Task: estimate the r²SCAN+SOC result for valence-band holes in BaSr2ZrO5 in No. 71.
Answer: Seebeck coefficient α for a doping density of 1e+18/cm³ at 600 K 823 μV K⁻¹, Seebeck coefficient α for a doping density of 1e+19/cm³ at 600 K 625 μV K⁻¹, Seebeck coefficient α for a doping density of 1e+20/cm³ at 600 K 427 μV K⁻¹ and Seebeck coefficient α for a doping density of 1e+21/cm³ at 600 K 229 μV K⁻¹

Q: What does r²SCAN+rVV10 give for La2Cl5 in No. 11?
A: The mean phonon frequency ⟨ω⟩ for La atoms is 111 cm-1 and the mean phonon frequency ⟨ω⟩ for Cl atoms is 168 cm-1.

Task: estimate the r2SCAN result for Au3SnP7 in No. 11.
Answer: highest infrared-active longitudinal optical mode frequency 462 cm-1

Q: What does HSE06 give for Ca3Al3TaSi2O14 in P321?
A: The electronic contribution to the dielectric constant is 2.98, the refr. index is 1.73, the birefringence δ is 0.034, the R (below E_g) is 0.071 and the clamped-ion polarisability is 26.0 Å³ per formula unit.

Q: What does r²SCAN+U give for NiVF6 in P-1?
A: The root-mean-square displacement of fluorine atoms along a at 298 K is 0.109 angstrom, the u_rms(F) along b at 298 K is 0.110 angstrom and the u_rms,∥c(F, 298 K) is 0.110 angstrom.

Task: estimate the HSE06+SOC result for holes in chalcopyrite CuAlS2 in I-42d.
Answer: Seebeck coefficient α for a doping density of 1e+18/cm³ at 900 K 789 μV K⁻¹, Seebeck coefficient α for a doping density of 1e+19/cm³ at 900 K 590 μV K⁻¹, Seebeck coefficient α for a doping density of 1e+20/cm³ at 900 K 395 μV K⁻¹ and Seebeck coefficient α for a doping density of 1e+21/cm³ at 900 K 215 μV K⁻¹

Q: What does r2SCAN give for K2Cd(N3)4 in No. 12?
A: The electronic contribution to the dielectric constant is 2.65, the vibrational part of the static dielectric constant is 3.59, the refr. index is 1.63, the birefringence δ is 0.446, the R (below E_g) is 0.057 and the clamped-ion polarisability is 20.3 Å³ per formula unit.

Task: estimate the r2SCAN result for Ce2N2Se in No. 164 (at a temperature of 600 K).
Answer: phonon frequency below which 50% of the heat is carried 76 cm-1 and phonon frequency below which 90% of the heat is carried 127 cm-1

Q: What does r²SCAN+U give for BaFe2(P2O7)2 in No. 15 (at a temperature of 300 K)?
A: The Λ_median of heat-carrying phonons is 5.2 nm, the κ-weighted median phonon speed is 2.3 km s⁻¹ and the median lifetime of heat-carrying phonons is 2.4 ps.

Task: estimate the HSE06+SOC result for valence-band holes in MgAl2GeN4 in No. 121.
Answer: peak relaxation-time-normalized power factor at 300 K 42 ×10¹⁰ W/(m K² s), peak relaxation-time-normalized power factor at 600 K 76 ×10¹⁰ W/(m K² s) and peak relaxation-time-normalized power factor at 900 K 86 ×10¹⁰ W/(m K² s)

Task: estimate the r2SCAN result for AuCu3-type ScIn3 in Pm-3m.
Answer: phonon cutoff frequency 197 cm-1, average phonon frequency 112 cm-1, Debye temperature θ_D from the average phonon frequency 216 K, largest gap in the phonon spectrum 0 cm-1, zero-point energy 20.9 meV per atom and isochoric specific heat capacity (298 K) 0.249 J/(g K)

Q: What does r2SCAN give for YRh2B2C in No. 139?
A: The plasma frequency along the a axis is 4.8 eV and the c-axis plasma frequency is 4.4 eV.

Q: What does r²SCAN+SOC give for Sr4Bi2O in No. 11 (remark: The undoped crystal's own electrons and holes change the coefficient by 10 μV/K or more up to 10¹⁹ per cm³ at 600 K and up to 10²⁰ at 900 K, and the second set's often at heavier doping and lower temperature too. Those values, of which some even have their sign reversed, hang on the gap, and on giving electrons and holes the same relaxation time. r2SCAN usually makes a gap too narrow. HSE06 gives these bands a gap of 0.14 eV)?
A: The intrinsic thermopower along the most conductive direction at 300 K is -73 μV K⁻¹, the intrinsic thermopower along the most conductive direction at 600 K is -132 μV K⁻¹, the intrinsic thermopower along the most conductive direction at 900 K is -165 μV K⁻¹, the Seebeck coeff. (intrinsic, 2nd most conductive direction, 300 K) is -248 μV K⁻¹, the Seebeck coeff. (intrinsic, 2nd most conductive direction, 600 K) is -192 μV K⁻¹ and the Seebeck coeff. (intrinsic, 2nd most conductive direction, 900 K) is -155 μV K⁻¹.

Q: What does HSE06+SOC give for valence-band holes in ordered W0.5Mo0.5Se2 in No. 35?
A: The Seebeck coefficient α for a doping density of 1e+18/cm³ at 600 K is 618 μV K⁻¹, the Seebeck coefficient α for a doping density of 1e+19/cm³ at 600 K is 421 μV K⁻¹, the Seebeck coefficient α for a doping density of 1e+20/cm³ at 600 K is 235 μV K⁻¹ and the Seebeck coefficient α for a doping density of 1e+21/cm³ at 600 K is 78 μV K⁻¹.

Q: What does r2SCAN give for Ni7Si in No. 225?
A: The mean phonon frequency ⟨ω⟩ for Ni atoms is 214 cm-1 and the mean phonon frequency ⟨ω⟩ for Si atoms is 267 cm-1.

Task: estimate the r2SCAN result for zincblende manganese sulfide (at a temperature of 300 K).
Answer: frequency at 50% cumulative lattice thermal conductivity for 100 nm grains 64 cm-1 and frequency at 90% cumulative lattice thermal conductivity for 100 nm grains 121 cm-1